Computed values

OH(ads) on Mo(321) with an initial acetylacetonate coverage of 1.8 per nm², 1.67 nm² cell, acac: acetylacetonate / rev-vdW-DF2 (remark: the layer has a lower arrangement that the search missed) / shortest O-Mo distance (adsorbate O, surface Mo) 2.12 Å / intra-adsorbate O–H bond length 0.98 Å